Calculated properties

formula  space group  method  mean atomic volume [Å3/atom]
Ba3V4Ag3  C2/m  r2SCAN  27.2